Within DFT-LDA, Ca-Hf co-doped wurtzite Al0.75Sc0.25N with 4.17% Ca and 4.17% Hf on the cation sites (σ = 0, monodomain, single SQS configuration, Al32Sc12Hf2Ca2N48) (remark: not checked against measurements) is found to have a piezoelectric constant e33 of 2.57 C/m², a piezoelectric constant e31 of -0.78 C/m², a piezoelectric constant e15 of -0.32 C/m² and a piezoelectric constant e31,f of a clamped film of -2.46 C/m². An O atom (neighbours Ga at 1.84 Å (which has 4 O), Ga at 1.87 Å (4 O), Ga at 2.01 Å (5 O)) in amorphous Ga2O3 (defect-free, quenched sample 4, 1 eV broadening, energy scale calibrated to ZnO's measured peak) was studied in LAK with a full core hole on r2SCAN geometries (remark: not checked against measurements; a learned potential made the glass), where its peak cross-section of the O K-edge absorption (1st of 3 peaks) equals 1.15 Mb, its peak cross-section of the O K-edge absorption (2nd of 3 peaks) equals 0.71 Mb and its peak cross-section of the O K-edge absorption (3rd of 3 peaks) equals 0.50 Mb. one NH3 molecule on free-standing graphene with a ten-atom hole (two fused rings) whose 8 rim atoms each carry one H was studied in r2SCAN+rVV10, where its zero-point correction to the energy relative to the free gas (at the transition state for passing through) equals 0.060 eV. a near-interfacial Ge DB with three back bonds to Si in a stack of SiO2 on strain-relaxed (001) Si0.75Ge0.25 (0.5 Å into the Si0.75Ge0.25 from interface 2, total charge 0, reaction: Ge• + H2 → Ge-H + H) was studied in HSE06 hybrid DFT (remark: one path at one site in one model; the released atom ends up bonded, not free; this method missed its lab check), where its reverse barrier equals 0.95 eV. Within r2SCAN meta-GGA, Os on Al's site in α-Al2O3 (R-3c) (net spin 1 μB at charge -2 and 0 μB at charge -3) (remark: one charge is never the lowest (negative U); such energies were too low in their lab check) is found to have a vertical photoionization energy (electron release from charge -3) of 3.53 eV and a vertical emission energy if radiative (hole capture at charge -3) of 3.62 eV. Within r2SCAN meta-GGA, V_O in a-Ga-Zn-O (Ga:Zn = 2:1) (number of atoms: 168, sample index: 2) (remark: a learned potential made the glass; not checked against measurements) is found to have a long-range migration barrier from the deepest site (charge +2) of 1.62 eV. the gas-phase reaction InMe2Cl + HF → InMe2F + HCl was studied in r2SCAN-D4//PBE0-D3(BJ) (remark: not checked against measurements), where its reaction enthalpy at 298 K equals 44.0 kJ/mol. Within rev-vdW-DF2, Ta(CH2)(CH3)2Cl2(ads) → Ta(CH3)2Cl2(ads) + CH2(ads) on TaSi2(10-12) with Si termination (remark: the barrier may be far too high, as the path may not begin at the reactant's lowest pose) is found to have a Ta-C distance in the transition state (breaking bond) of 2.66 Å, a magnitude of the transition state's imaginary frequency (rigid slab) of 224 cm-1, a net Bader charge on the adsorbate in the transition state of -1.29 e and a zero-point correction to the forward barrier of 0.02 eV. Within HSE06 hybrid DFT, V on Ga's site in zinc-blende GaAs (F-43m) (neutral, 2 unpaired electrons) (remark: from a small supercell, whose images affect the defect strongly) is found to have a distance from V to As (the 4 nearest As) of 2.47 Å and a stretching force constant between V and As (the 4 nearest As) of 7.1 eV/Å². Within PBEsol on HSE06 geometries, the C_{Al} defect in 2H-aluminium nitride (charge 0, spin 1/2, about Cs symmetry, nucleus: Al with 4 N at 1.87 to 2.00 Å, 3.08 Å from the atom with the most spin, mean of 2 alike) (remark: the sign means little, as η is near 1) is found to have a quadrupole coupling eQVzz/h of ²⁷Al of 5.25 MHz. Within r2SCAN ΔSCF, the metal atom (of those within 4 Å) whose 1s level changes most at an O vacancy (charge +2) in a-InGaZnO (In:Ga:Zn = 2:1:2) (remark: not checked against measurements; a learned potential made the glass; without the cell's charged background, about 0.2 eV higher per unit of positive charge; some sites include a lasting rearrangement of the glass) is found to have a core-level In 3d binding-energy shift (relative to its element's mean in the defect-free film, mean over 9 sites where that is In) of 0.52 eV, a core-level In 3d binding-energy shift (relative to its element's mean in the defect-free film, lowest of 9 sites where that is In) of 0.14 eV, a core-level In 3d binding-energy shift (relative to its element's mean in the defect-free film, highest of 9 sites where that is In) of 0.79 eV, a core-level In 3d binding-energy shift (relative to its element's mean in the defect-free film, mean over the 3 sites where it's bonded to 4 O) of 0.55 eV, a core-level In 3d binding-energy shift (relative to its element's mean in the defect-free film, mean over the 4 sites where it's bonded to 5 O) of 0.49 eV and a core-level Zn 2p binding-energy shift (relative to its element's mean in the defect-free film, mean over 5 sites where that is Zn) of -0.02 eV. Within ωB97M-V/SMD//B3LYP-D4 with 12 explicit outer waters, the reaction [Cd(NH2OH)(H2O)5]²⁺ + NH2OH ⇌ [Cd(NH2OH)2(H2O)5]²⁺ in aqueous solution (ligand, in any protonation state: hydroxylamine) (remark: this method missed its lab check; the method's mean absolute error on like measurements is 1.8 log units) is found to have a log10 of the binding constant at 25 °C of 0.8 and a standard Gibbs energy of reaction at 25 °C of -4.8 kJ/mol. Within DD-PBE0 on HSE06 geometries, the Cl_{C} defect in 3C-carborundum (spin-1/2 defect in the +2 charge state, nearly tetrahedral (Td) symmetry, 3C host) (remark: the cell is far too small for this state) is found to have a net spin on all the C atoms of 0.19 electrons, a net spin on all the Cl atoms of 0.01 electrons and a net spin on all the Si atoms of 0.80 electrons. Within scalar-relativistic r2SCAN, the Ti–Sn pair (neutral atoms, isolated) (lowest-energy electronic state found) is found to have an energy of the next electron configuration found above the lowest (0.35 Å apart) of 0.71 eV, an energy of the next electron configuration found above the lowest (0.4 Å apart) of 0.07 eV, an energy of the next electron configuration found above the lowest (0.45 Å apart) of 0.32 eV, an energy of the next electron configuration found above the lowest (0.5 Å apart) of 0.02 eV, an energy of the next electron configuration found above the lowest (0.8 Å apart) of 0.10 eV and an energy of the next electron configuration found above the lowest (0.9 Å apart) of 0.63 eV. Within CCSD(T)//ωB97X-D3(BJ), gas-phase negative ion formation via e⁻ + NbOBr2 → NbOBr⁻ + Br (remark: not checked against measurements; some of this molecule's thresholds have a large triples correction) is found to have a thermochemical threshold energy at 0 K of 2.45 eV. gaseous Ni(CO)3(NCMe) (name: (acetonitrile)tricarbonylnickel) was studied in B2GP-PLYP-D3(BJ)//ωB97X-D3(BJ) (remark: not checked against measurements; the double hybrid and the other functionals disagree; spin-contaminated), where its adiabatic electron affinity (the anion is in loosely held pieces) equals 0.12 eV. Within r2SCAN-D4//ωB97X-D3(BJ), the gas-phase dissociative electron attachment e⁻ + LaH(OMe)2 → LaH(OMe) + OCH3⁻ (remark: not checked against measurements) is found to have a thermochemical threshold energy at 0 K of 3.13 eV. Within B3LYP-D4/C-PCM with no outer waters, [In(C3H4N2)(OH)(H2O)4]2+ in water (octahedral, singlet, ligand bound by 1 ring N, protonated at ring N; ligand, in any protonation state: pyrazole) is found to have a O-H bond length of the most positive H of 0.973 Å, a zero-point energy of 481.7 kJ/mol and a coordination number of In of 6. Within r2SCAN meta-GGA, an O atom (bonded to 4 In; 3.40 Å from the defect) at an O vacancy (charge 0; the missing O was bonded to 3 In; nearest metals In at 1.8 Å, In at 1.8 Å, In at 2.5 Å, In at 3.4 Å and In at 3.7 Å) in amorphous In2O3 (a-In2O3) (remark: not checked against measurements; a learned potential made the glass; with the core hole its sign may differ) is found to have an initial-state O 1s binding-energy shift (relative to its element's mean in the defect-free film) of 0.09 eV and an initial-state O 1s binding-energy shift (relative to the same atom without the defect) of -0.22 eV. Within HSE06 hybrid DFT, H interstitial in amorphous In-Zn-O (In:Zn = 1:5) (150-atom supercell, sample 6, EF at the CBM, referenced to ½H2) (remark: a learned potential made the glass; not checked against measurements) is found to have a formation energy at the most stable site (charge +1) of -1.01 eV and a formation energy at the most stable site (charge -1, counting only the hydride at -1) of 0.57 eV. the gas-phase dissociative ionization e⁻ + Rh(EtCp)(cod) → Rh(cod) + EtCp⁺ + 2 e⁻ (cod: 1,5-cyclooctadiene) was studied in r2SCAN-D4//ωB97X-D3(BJ) (remark: not checked against measurements; a ground state's spin is unsure), where its thermochemical threshold energy at 0 K equals 11.63 eV. Within transition-state theory on HSE06-D3(BJ)//r2SCAN+rVV10, BCl3 adsorbed on a-Si2N2O with NH2, OH and NH surface densities of 1.7, 3.4 and 3.4 nm⁻² (supercell area of 1.18 nm²) (remark: not checked against measurements; includes a surface proton's move; one patch of a glass that a learned potential made; the slab has a lower form) is found to have a Arrhenius activation energy of molecular desorption (250 °C) of 1.57 eV, a log10 of the rate constant of molecular desorption in s⁻¹ (150 °C) of -0.9, a log10 of the rate constant of molecular desorption in s⁻¹ (250 °C) of 2.7, a log10 of the rate constant of molecular desorption in s⁻¹ (350 °C) of 5.1 and a log10 of the rate constant of molecular desorption in s⁻¹ (450 °C) of 6.9. Within r2SCAN meta-GGA, the N_{O}-Li_{Zn} complex in wurtzite zinc(II) oxide (charge -1, C3v symmetry, atom: the defect's Li, with 3 O and 1 N as neighbours) is found to have an on-site force constant (stiffest axis, with all other atoms held) of 5.44 eV/Å², an on-site force constant (middle axis, with all other atoms held) of 5.38 eV/Å² and an on-site force constant (softest axis, with all other atoms held) of 2.66 eV/Å². Ge–O bond cleavage in Ge(OH)3-OGeH3 (a cluster model of GeO2) by HF in aqueous solution (extra explicit waters: 3, etchant: 1 M, mechanism: associative) was studied in ωB97M-V/SMD//B3LYP-D4 (remark: this method missed its lab check), where its gas-phase electronic part of the Gibbs energy barrier at 25 °C equals -33.2 kJ/mol, its continuum solvation part of the Gibbs energy barrier at 25 °C equals 7.6 kJ/mol, its zero-point part of the Gibbs energy barrier at 25 °C equals 10.0 kJ/mol, its thermal enthalpy part of the Gibbs energy barrier at 25 °C equals -4.2 kJ/mol and its entropic (-TΔS) part of the Gibbs energy barrier at 25 °C equals 63.0 kJ/mol.